Simulation summary

r²SCAN predicts that Co substituting for Ni in MgTiNi4 [F-43m] (1 in 16) has an a-axis length of 6.667 Å, an average distance from the dopant site to its 6 nearest neighbors of 2.348 Å and a per-atom volume change ΔV/V$_0$ of -0.179 %. SevenNet-l3i5 (machine-learned potential) predicts that a neutral Ru antisite on the Rh site (Ru$_\text{Rh}$) (next to 2 Pt, 6 Rh and 4 Ru) in monoclinic Ru$_5$Rh$_4$Pt [Pm] (vs. pure elements, 40 atoms/cell) has an E$_f$ of -0.08 eV. GGA-PBEsol gives the (110) surface of MgPd2Cu [Fm-3m] (6.4 Å film) a surface energy γ of 1.51 J/m^2. HSE gives a slab model of the (0001) surface of Fe$_7$Ni$_2$ (roughly 7 Å in thickness, corresponding to a {111} face of the cubic parent) a density of states N(E) averaged over approximately E$_F$ ± 0.2 eV of 0.223 states/eV per atom, a spin polarization near E$_F$ of 16.54 % and a highest spin magnetic moment among all atomic sites of 3.212 μB.